According to DFT-HSE06, Al4PAs3 (P3m1) has a lattice constant a of 3.973 Å, a lattice constant c of 13.05 Å, a density of 3.384 g/cm³, a mean distance to the nearest neighbour of 2.424 Å and a shortest distance between two atoms of 2.382 Å.

According to DFT-r2SCAN, BiRhSr (P2₁/m, monoclinic) has a volume of 30.1 Å³/atom.

According to SevenNet-0 (machine-learned potential), PtZnLa₂O₆ (R3̄, rhombohedral) has a lowest optical phonon at the zone centre (negative if imaginary) of 50.92 cm⁻¹.

At the EAM (force field) level, Pd₂PtFe₃ (Pmmm, orthorhombic) shows a volume of 13.1 Å³/atom.

At the DFT-PBEsol level, CdCoOS (P4/nmm) shows a volume of 14.6 Å³/atom.

According to DD-r2SCANH, a neutral Zn-on-Cd antisite (site 2 of 2) in ZnCd₂S₃ (Pmn2₁, orthorhombic) (24-atom simulation cell) has a calculated widest gap near the Fermi level of 2.875 eV and a calculated gap between filled and empty levels of 2.875 eV.

According to DFT-PBEsol, Sb at the Bi position in BiLi₆KO₆ (R3̄m, rhombohedral) (1 out of 4) has a substitution energy of -2.35 eV.

At the DFT-HSE06 level, a (100) film of Fe4Ni5 (about 11 Å thick ({110} on the underlying cubic axes), with Mn for the outermost Fe) (remark: doubtful: the cells may be in different spin or electronic states, so their differences needn't come from the stated change) shows a work function of 3.78 eV.

At the MACE-MPA-0 (machine-learned potential) level, Au₂CsP (Cmcm, orthorhombic) shows a lowest optical phonon at the zone centre (negative if imaginary) of 26.46 cm⁻¹.

At the MS1 level, InNi₆Sb (P6̄m2, hexagonal) shows a density of states within about 0.4 eV of the Fermi level of 0.908 states/eV per atom.

At the r2SCAN+D3(BJ)-ATM level, Al3B5N5P3 (Cm) shows a formation energy of -0.66 eV/atom.

At the DFT-PBEsol level, GaFe₄Ti₃ (P4/mmm, tetragonal) shows a lattice constant a of 2.914 Å, a lattice constant c of 11.46 Å, a density of 7.448 g/cm³, a mean distance to the nearest neighbour of 2.495 Å and a shortest distance between two atoms of 2.479 Å.

At the HISS level, a (001) slab of GeO₂ (germanium(IV) oxide) (approximately 10 Å thick) shows a calculated smallest direct gap of 5.564 eV.

At the DFT-PBEsol level, the (11-20) surface of PtFeO2 (R-3m) (8.3 Å film) shows a magnetic moment of 0.44 μB/atom.

According to HISS, Ge at the Ga position in Ga₂ZnMgSr (I4̄m2, tetragonal) (1 out of 10) has a density of states within about 0.4 eV of the Fermi level of 0.314 states/eV per atom.

At the DFT-PBEsol level, SnSc₂N (R3̄m, rhombohedral) shows a lowest optical phonon at the zone centre (negative if imaginary) of 98.26 cm⁻¹.